Calculated properties

crystal  symmetry  expt.  theory  remark  calculated band gap including spin-orbit coupling [eV]
Mg2Pt3Al2  R-3m  -  r²SCAN  -  0.00
Pd12Au3In  P4/mmm  -  r²SCAN  -  0.00
Ca<sub>2</sub>Pd<sub>3</sub>AuSb<sub>4</sub>  P-4m2, No. 115  -  r²SCAN  -  0.00
SrCa<sub>3</sub>Mg<sub>4</sub>Si<sub>8</sub>O<sub>24</sub>  P2, No. 3  -  HSE06  -  6.96
RhBi<sub>3</sub>  Pnma, No. 62  band gap 0 eV (NiB3 type, orthorhombic, a metal, no gap)  r2SCAN+rVV10  -  0.00
Dy2Ir3Ge5  Ibam  -  r²SCAN  4f levels left out  0.00
Na<sub>4</sub>InPu<sub>3</sub>S<sub>8</sub>  R-3m, No. 166  -  r²SCAN  -  0.00
ScNi<sub>4</sub>Sn<sub>6</sub>  I-42m, No. 121  -  r²SCAN  -  0.00
Ba2SrBi2  P4/mbm  -  r2SCAN+rVV10  -  0.00
SiTe  P-3m1, No. 164  SiTe (amorphous): optical gap 1.24 eV (mobility edge to mobility edge transition, pump-probe reflectivity)  HSE06  -  0.00
CsAmW<sub>2</sub>O<sub>8</sub>  C2/c, No. 15  -  r²SCAN  -  0.38
Sm9Sb5O5  P4/n  -  r²SCAN  4f levels left out  0.00
Sc<sub>5</sub>Hf  Amm2, No. 38  -  r²SCAN  -  0.00
Li<sub>4</sub>MnVW<sub>2</sub>O<sub>12</sub>  P1, No. 1  -  HSE06  -  2.32
Pd<sub>2</sub>AuSn<sub>4</sub>  R-3m, No. 166  -  r²SCAN  -  0.00
Sr<sub>3</sub>GaSn<sub>3</sub>  C2/m, No. 12  -  r²SCAN  -  0.00